Computed values

HMe-amd adsorbed on Si-terminated MnP-type RhSi(011) (axes b < a < c), HMe-amd: N,N'-dimethylacetamidine by r²SCAN+rVV10//rev-vdW-DF2 (remark: the same calculation in rev-vdW-DF2 missed its lab check on binding energies) → harmonic free energy of adsorption at 10 Pa (200 °C) -0.92 eV, harmonic free energy of adsorption at 10 Pa (300 °C) -0.64 eV, harmonic free energy of adsorption at 10 Pa (400 °C) -0.37 eV
MoCl3 adsorbed on Mo/Si-terminated tetragonal MoSi2(110) by RPBE//rev-vdW-DF2 (remark: the same calculation in rev-vdW-DF2 missed its lab check on binding energies) → harmonic free energy of adsorption at 10 Pa (200 °C) -1.67 eV, harmonic free energy of adsorption at 10 Pa (300 °C) -1.38 eV, harmonic free energy of adsorption at 10 Pa (400 °C) -1.10 eV
Al centre with 3 N(CH3)2 groups adsorbed at the Al/Sc-terminated (111) face of Al3Sc by rev-vdW-DF2 (remark: this method missed its lab check on binding energies) → harmonic free energy of adsorption at 10 Pa (200 °C) -0.58 eV, harmonic free energy of adsorption at 10 Pa (300 °C) -0.29 eV, harmonic free energy of adsorption at 10 Pa (400 °C) 0.00 eV
CH3OH adsorbed on the Mo (321) facet by rev-vdW-DF2 (remark: this method missed its lab check on binding energies) → harmonic free energy of adsorption at 10 Pa (200 °C) 0.16 eV, harmonic free energy of adsorption at 10 Pa (300 °C) 0.39 eV, harmonic free energy of adsorption at 10 Pa (400 °C) 0.63 eV
H2 adsorbed on the Ru (10-11) facet by RPBE//rev-vdW-DF2 (remark: the same calculation in rev-vdW-DF2 missed its lab check on binding energies; some starts fell apart, so it may be short-lived) → harmonic free energy of adsorption at 10 Pa (200 °C) 0.61 eV, harmonic free energy of adsorption at 10 Pa (300 °C) 0.80 eV, harmonic free energy of adsorption at 10 Pa (400 °C) 0.99 eV
AlClF2 adsorbed on Al-terminated γ-TiAl(110) by r²SCAN+rVV10//rev-vdW-DF2 (remark: the same calculation in rev-vdW-DF2 missed its lab check on binding energies; the slab's lower magnetic state isn't used) → harmonic free energy of adsorption at 10 Pa (200 °C) -1.16 eV, harmonic free energy of adsorption at 10 Pa (300 °C) -0.90 eV, harmonic free energy of adsorption at 10 Pa (400 °C) -0.64 eV
PF3 adsorbed on the Al/Ir termination of IrAl(110) by optB88-vdW//rev-vdW-DF2 (remark: the same calculation in rev-vdW-DF2 missed its lab check on binding energies) → harmonic free energy of adsorption at 10 Pa (200 °C) -0.63 eV, harmonic free energy of adsorption at 10 Pa (300 °C) -0.38 eV, harmonic free energy of adsorption at 10 Pa (400 °C) -0.13 eV
SiH3Cl adsorbed on the Co/Si termination of CoSi2(110) by optB88-vdW//rev-vdW-DF2 (remark: the same calculation in rev-vdW-DF2 missed its lab check on binding energies; some starts fell apart, so it may be short-lived) → harmonic free energy of adsorption at 10 Pa (200 °C) 0.64 eV, harmonic free energy of adsorption at 10 Pa (300 °C) 0.85 eV, harmonic free energy of adsorption at 10 Pa (400 °C) 1.07 eV
AlH2F surface species on an Al3Ti(110) slab with aluminum termination by rev-vdW-DF2 (remark: this method missed its lab check on binding energies) → harmonic free energy of adsorption at 10 Pa (200 °C) -0.55 eV, harmonic free energy of adsorption at 10 Pa (300 °C) -0.29 eV, harmonic free energy of adsorption at 10 Pa (400 °C) -0.03 eV
CH2NH adspecies on the Si-terminated (011) surface of PtSi (cell axes b < a < c) by rev-vdW-DF2 (remark: this method missed its lab check on binding energies) → harmonic free energy of adsorption at 10 Pa (200 °C) -0.71 eV, harmonic free energy of adsorption at 10 Pa (300 °C) -0.45 eV, harmonic free energy of adsorption at 10 Pa (400 °C) -0.19 eV
C2H4 surface species on a Mo5Si3(110) slab with silicon termination by optB88-vdW//rev-vdW-DF2 (remark: the same calculation in rev-vdW-DF2 missed its lab check on binding energies) → harmonic free energy of adsorption at 10 Pa (200 °C) -0.18 eV, harmonic free energy of adsorption at 10 Pa (300 °C) 0.07 eV, harmonic free energy of adsorption at 10 Pa (400 °C) 0.32 eV
HCN adspecies on the Si-terminated (011) surface of IrSi (cell axes b < a < c) by RPBE//rev-vdW-DF2 (remark: the same calculation in rev-vdW-DF2 missed its lab check on binding energies) → harmonic free energy of adsorption at 10 Pa (200 °C) 0.58 eV, harmonic free energy of adsorption at 10 Pa (300 °C) 0.84 eV, harmonic free energy of adsorption at 10 Pa (400 °C) 1.09 eV